Simulation summary

Task: estimate the ωB97X-D3(BJ) result for the gas-phase silylation WCl5 + Si2H6 → W(SiH3)Cl4 + SiH3Cl.
Answer: entropy of reaction at 298 K and 1 bar 16.6 J/(mol K) and zero-point energy difference (products minus reactants) 3.4 kJ/mol

Task: estimate the ωB97X-D3(BJ) result for the ligand-exchange pathway from MoOF4 + AlH(CH3)2 to MoH(O)F3 + Al(CH3)2F in the gas phase.
Answer: entropy of reaction at 298 K and 1 bar 18.5 J/(mol K) and zero-point energy difference (products minus reactants) 4.1 kJ/mol